Calculated properties

compound; space group; system; method; remark; top optical phonon [cm-1]
Y2B; R-3m; -; PET-OMat-S (machine-learned potential); "doubtful: it relaxed to a cell whose proportions differ from the given one's by over 8%; without LO-TO splitting"; 386
Bi2O2Se; I4/mmm; -; DFT (PBEsol); without LO-TO splitting; 433
GaAl3As4; Cm; -; r2SCAN meta-GGA; without LO-TO splitting; 384
GeInSbSe; P3m1; on the lattice of GeGaSbSe; rev-vdW-DF2; without LO-TO splitting; 258
Nb2Pd; Fmmm; ε_biax = -0.5% in the (100) plane; r2SCAN meta-GGA; without LO-TO splitting; 232
Al2Se2Te; I41md; -; DFT (PBEsol); without LO-TO splitting; 427
CuInZr; P63mc; -; HSE12s; without LO-TO splitting; 212
GeC; R3m; on the lattice of SiC; r2SCAN meta-GGA; without LO-TO splitting; 926
O6PtSr2Te; C2/m; -; r2SCAN meta-GGA; without LO-TO splitting; 729
PbS5Sn4; R-3m; -; DFT (PBEsol); without LO-TO splitting; 230
HfAuGa; F-43m; -; DFT (PBEsol); without LO-TO splitting; 176
Cd2Zn3S2Se3; R3m; -1% biaxial strain in the (11-20) plane; DFT (PBEsol); without LO-TO splitting; 327